Task: estimate the DFT-PBEsol result for AuPt2 (P-3m1).
Answer: incompressibility 247 GPa

Q: What does DFT (LDA) give for ZrSn2Te6 (C2/m)?
A: The density of states within about 0.2 eV of the Fermi energy is 0.598 states/eV per atom.